Calculated properties

Compound, Symmetry, Case, Method, Remark, Result
CoNiCu2, P4mm, "Au substituting for Cu (next to 8 Cu and 4 Ni), under -3.6% of biaxial strain in the (001) plane, 1 in 18", r2SCAN meta-GGA, doubtful: it includes the strain energy of another functional's geometry, substitution energy 0.64 eV
TiSiO4 (titanium orthosilicate), Cmmm, -, DFT (PBEsol), -, volume 9.2 Å³/atom